Simulation summary

| formula | space group | system | method | dNN(Li–P) at q = -2 [Å] | Li off-site displacement, q = -2 [Å] |
|---|---|---|---|---|---|
| GaAl3P4 | P-43m | lithium on the aluminum site, ordered alloy | DD-RSH-CAM | 2.38 | 0.00 |